{"formula": "TiAl", "sg": "P4/mmm", "case": "L10 structure, in biaxial tension in (110), equal strains in the plane, free along its normal", "xc": "DFT-PBEsol", "remark": "past the first instability in r2SCAN", "average in-plane true stress at 18% biaxial strain [GPa]": 21.8, "average in-plane true stress at 20% biaxial strain [GPa]": 22.2, "average in-plane true stress at 22% biaxial strain [GPa]": 22.4, "average in-plane true stress at 24% biaxial strain [GPa]": 22.3, "average in-plane true stress at 26% biaxial strain [GPa]": 22.1, "average in-plane true stress at 28% biaxial strain [GPa]": 21.7}
{"formula": "ruthenium monosilicide", "sg": "Pm3̄m, no. 221", "case": "stretched equally in all directions within (111), thickness unconstrained", "xc": "RPBE", "remark": "past the first instability in r2SCAN", "average in-plane true stress at 6% biaxial strain [GPa]": 16.7, "average in-plane true stress at 8% biaxial strain [GPa]": 21.3, "average in-plane true stress at 10% biaxial strain [GPa]": 25.0, "average in-plane true stress at 12% biaxial strain [GPa]": 27.8, "average in-plane true stress at 14% biaxial strain [GPa]": 29.9, "average in-plane true stress at 16% biaxial strain [GPa]": 31.3}